Calculated properties

Within r²SCAN molecular dynamics, the recoil ejection of Zn from the surface of rearranged form of fluorinated wurtzite ZnO(10-10), with F (kick along the outward normal to the Zn atom, which has 4 Zn-F and 1 Zn-O bonds to the surface and lies 1.34 Å below the highest atom, 1.34 nm² cell at 0 K) (remark: not checked against measurements; may be off, as the trajectory didn't conserve energy well) is found to have an outward kinetic energy left to the ZnF2 once it has escaped (estimated after a recoil of 4.854 eV) of 0.05 eV.